Computed values

[PBEsol] Pt (space group Fm-3m), step-edge kink (close-packed B step with triangular microfacets) on the (111) facet, for the platinum atom having 6 neighbors in a 3.32 Å radius, on the unreconstructed high-index (9 11 5) face with one kink every 6.9 Å and 8.0 Å wide terraces: z − z_bulk (z along the outward normal of the vicinal surface) = -0.23 Å, average bond length change relative to bulk = -3.9 %, mean energy of the filled d states (EF set to zero) = -2.55 eV
[r2SCAN] BN (space group P6₃mc), (10-10) slab, wurtzite phase, slab thickness 19.8 Å, relaxation in a 1×1 cell, interlayer spacing at the cut 1.47 Å, mixed B–N termination on both sides, N at a depth of 0.58 Å from the outermost atom: vertical shift from the bulk lattice site (positive towards the vacuum) = 0.10 Å, lateral displacement relative to the bulk-terminated position = 0.03 Å, Bader effective charge Q = -2.25 e, minimum N-B distance = 1.501 Å